First-principles data

Crystal & System & Method & Remark & Quadrupole coupling C_Q of ¹⁷O [MHz] \\
\hline
a-InGaZnO (In:Ga:Zn = 1:2:1) & O atom (bonded to 2 Ga and 2 Zn; 2.89 Å from the defect) at an O vacancy with one H 3.9 Å away (charge -1; as H on metal; the missing O was bonded to 2 Ga and 1 Zn; the metals nearest to the vacant site are Ga at 1.3 Å, Ga at 2.1 Å, In at 2.1 Å, Ga at 3.3 Å and Ga at 3.4 Å) & HSE06 on r2SCAN geometries & such values missed their lab check; a learned potential made the glass; metals trap two of the electrons, and in HSE06 such forms are almost never as stable as charge +1; the sign means little, as η is near 1 & 2.79 \\
amorphous In-Ga-Zn oxide (In:Ga:Zn = 1:3:6) & O atom (bonded to 4 Zn at 1.95 to 2.02 Å), defect-free, quenched sample 5 & LAK on r2SCAN geometries & such values missed their lab check; a learned potential made the glass & -0.93 \\
amorphous In-Ga-Zn oxide (In:Ga:Zn = 1:4:1) & O atom (bonded to 1 In, 1 Ga and 1 Zn; 3.70 Å from the defect) at an O vacancy with one H 2.6 Å away (charge -1; as H on metal; the missing O was bonded to 1 In and 2 Ga; the metals nearest to the vacant site are Ga at 1.4 Å, In at 1.9 Å, Ga at 2.1 Å, Zn at 3.1 Å and Ga at 3.4 Å) & LAK on r2SCAN geometries & such values missed their lab check; a learned potential made the glass; metals trap two of the electrons, and in HSE06 such forms are almost never as stable as charge +1 & 5.00 \\
a-InGaZnO (In:Ga:Zn = 1:3:2) & O atom (bonded to 1 In and 2 Ga; 2.93 Å from the defect) at an O vacancy (charge 0; the missing O was bonded to 2 Ga and 1 Zn; nearest metals Ga at 1.5 Å, Ga at 1.5 Å, Zn at 2.0 Å, Ga at 2.9 Å and Zn at 3.5 Å) & HSE06 on r2SCAN geometries & such values missed their lab check; a learned potential made the glass & 4.78 \\